| Crystal | Space group | Functional | Result |
|---|---|---|---|
| Pt5Co5Fe2 | #12 | r2SCAN | abs(m_spin) on Fe (SOC) 3.24 μB; abs(m_spin) on Co (SOC) 2.10 μB; abs(m_spin) on Pt (SOC) 0.38 μB; spin contribution to the total magnetic moment with SOC 18.07 μB per formula unit |
| FeMnTaTi | #99 | r2SCAN | abs(m_spin) on Ti (SOC) 0.20 μB; abs(m_spin) on Fe (SOC) 0.79 μB; spin contribution to the total magnetic moment with SOC 0.15 μB per formula unit |
| PuLaLi2Se4 | #10 | r2SCAN+rVV10 | abs(m_spin) on Pu (SOC) 4.64 μB |
| Zn2Pt9V | #123 | r2SCAN | abs(m_spin) on V (SOC) 1.09 μB |
| Ni12Fe3W | #123 | r2SCAN | abs(m_spin) on Fe (SOC) 3.24 μB |
| C32H16CuF12N8Sb2 | #2 | r2SCAN+rVV10 | abs(m_spin) on Cu (SOC) 0.60 μB; spin contribution to the total magnetic moment with SOC 0.86 μB per formula unit |
| Ir2Ni3Fe3 | #71 | r2SCAN | abs(m_spin) on Fe (SOC) 3.02 μB |
| K2ScUTe4 | P2/m | r2SCAN+rVV10 | abs(m_spin) on U (SOC) 2.57 μB |
| V3Cu5TlO13 | #2 | r2SCAN+U | abs(m_spin) on Cu (SOC) 0.70 μB |
| Ir2MnV | #25 | r2SCAN | abs(m_spin) on Mn (SOC) 3.30 μB |
| Cs2NbTe3 | Cmcm | r2SCAN+rVV10 | abs(m_spin) on Nb (SOC) 0.79 μB; spin contribution to the total magnetic moment with SOC 1.00 μB per formula unit |
| Np3CmO8 | #166 | r2SCAN | size of the spin moment μS per curium atom with spin-orbit interaction included 6.23 μB; spin contribution to the total magnetic moment with SOC 14.47 μB per formula unit |
| PuB2 | #191 | r2SCAN | abs(m_spin) on Pu (SOC) 3.90 μB |
| CuAg2Te2S6 | #12 | r2SCAN | abs(m_spin) on Cu (SOC) 0.23 μB |
| PuBaLiS3 | #63 | r2SCAN | abs(m_spin) on Pu (SOC) 4.53 μB |
| RaCuAmO5B | #100 | r2SCAN+U | abs(m_spin) on Cu (SOC) 0.51 μB; abs(m_spin) on Am (SOC) 5.30 μB |